According to r2SCAN+U, K2NiO3 (C2/c, No. 15) has a mass density of 3.44 g/cm3 and an energy above the convex hull of competing phases of 60 meV atom⁻¹.
According to r2SCAN, CaPt(CN)2 (P21/m, No. 11) has a mass density of 4.61 g/cm3, an energy above the convex hull of competing phases of 281 meV atom⁻¹ and a cohesive energy of the solid of 5.83 eV atom⁻¹.
At the r2SCAN+rVV10 level, Eu2AlS3Br (P21, No. 4) shows a mass density of 4.80 g/cm3, an energy above the convex hull of competing phases of 105 meV atom⁻¹ and a cohesive energy of the solid of 4.69 eV atom⁻¹.
According to r2SCAN+rVV10, Li3SbS4 (Pban, No. 50) has a mass density of 2.59 g/cm3 and a cohesive energy of the solid of 3.42 eV atom⁻¹.
According to r2SCAN, AlB2-type ThNi2 has a mass density of 10.68 g/cm3, an energy above the convex hull of competing phases of 36 meV atom⁻¹, a cohesive energy of the solid of 5.45 eV atom⁻¹ and a Fermi-level density of states of 1.08 per eV per atom.
At the r2SCAN+rVV10 level, SrFeSi (P4/nmm, No. 129) shows a mass density of 4.42 g/cm3, an energy above the convex hull of competing phases of 123 meV atom⁻¹, a cohesive energy of the solid of 4.16 eV atom⁻¹ and a Fermi-level density of states of 0.13 per eV per atom.
According to r2SCAN+rVV10, Tl4TeO5 (P-1) has a mass density of 9.42 g/cm3 and a cohesive energy of the solid of 3.60 eV atom⁻¹.
At the r2SCAN level, MgBeAl2 (Cmcm, No. 63) shows a mass density of 2.33 g/cm3, a cohesive energy of the solid of 3.14 eV atom⁻¹ and a Fermi-level density of states of 0.28 per eV per atom.
According to PBE, Mg2Hf2Ta2O11 (C2/m, No. 12) (no spin) has a mass density of 6.90 g/cm3 and a cohesive energy of the solid of 6.96 eV atom⁻¹.
According to r2SCAN, CaMgMnN2 (P21/m) has a mass density of 3.81 g/cm3, an energy above the convex hull of competing phases of 45 meV atom⁻¹ and a cohesive energy of the solid of 4.17 eV atom⁻¹.
According to r2SCAN+U, Zn3V4(PO4)6 (P-1, No. 2) has a mass density of 3.95 g/cm3 and an energy above the convex hull of competing phases of -4 meV atom⁻¹.
According to PBE, Eu2AsBr (R-3m) has a mass density of 6.23 g/cm3, an energy above the convex hull of competing phases of -23 meV atom⁻¹, a cohesive energy of the solid of 3.63 eV atom⁻¹ and a Fermi-level density of states of 0.47 per eV per atom.